Compound, Space group, Case, Theory, Remark, Result
Ge4O9Sr, P321, F(i) defect, r2SCAN, -, excess volume of the cell with one added F atom over the pristine cell 3.7 Å³; ΔM_tot of the cell on adding one F atom 1 Bohr magnetons
Zr4SiC3, P63/mmc, interstitial F, r2SCAN, -, excess volume of the cell with one added F atom over the pristine cell 9.7 Å³; ΔM_tot of the cell on adding one F atom 0.00 Bohr magnetons
ordered Hg0.4Cd0.4Zn0.2Te, I-4m2, F(i) defect, r2SCAN+rVV10, -, excess volume of the cell with one added F atom over the pristine cell 1.6 Å³; ΔM_tot of the cell on adding one F atom 0.00 Bohr magnetons
MoZn7, Fm-3m, F(i) defect, r2SCAN, with one Zn atom pushed out of its site, excess volume of the cell with one added F atom over the pristine cell 15.6 Å³
SiO2, C2/m, interstitial F, r2SCAN, -, excess volume of the cell with one added F atom over the pristine cell -53.7 Å³; ΔM_tot of the cell on adding one F atom 1 Bohr magnetons
AsRh2, Pnma, F(i) defect, r2SCAN, -, excess volume of the cell with one added F atom over the pristine cell 19.7 Å³; ΔM_tot of the cell on adding one F atom 0.00 Bohr magnetons
CaLu2O4, Pnma, F(i) defect, r2SCAN, -, excess volume of the cell with one added F atom over the pristine cell 6.0 Å³; ΔM_tot of the cell on adding one F atom 0.00 Bohr magnetons
monoclinic dysprosium oxide, C2/m, F(i) defect, r2SCAN, 4f moments left out, excess volume of the cell with one added F atom over the pristine cell 5.5 Å³; ΔM_tot of the cell on adding one F atom 1 Bohr magnetons
B3Co10Ga, Fm-3m, F(i) defect, r2SCAN, -, excess volume of the cell with one added F atom over the pristine cell 6.1 Å³; ΔM_tot of the cell on adding one F atom 1.48 Bohr magnetons
Co14Al, P42/mnm, interstitial F, r2SCAN, -, excess volume of the cell with one added F atom over the pristine cell 12.8 Å³; ΔM_tot of the cell on adding one F atom -0.10 Bohr magnetons